Simulation summary

## CZTS (I-42m, tetragonal), hafnium on the tin site (Hf_Sn), on 1 of 4 sublattice sites
rev-vdW-DF2 results
remark: doubtful: it includes the strain energy of another functional's geometry
substitution energy: -3.01 eV

## palmierite-type strontium orthovanadate, cerium on the vanadium site (Ce_V), on 1 of 4 sublattice sites
PBEsol results
substitution energy: 3.26 eV

## BaSiP2O8 (C2/m), Br substituting for O (4-fold site), 1 in 24
HSE06 results
remark: doubtful: two programs disagree under PBEsol
substitution energy: 5.27 eV

## Nb4BSi (P4/mcc), V substituting for Nb, 1 in 16
r2SCAN results
remark: doubtful: the cells may differ in a second way, such as a distortion that only some of them made, so their differences needn't come from the stated change
substitution energy: 0.30 eV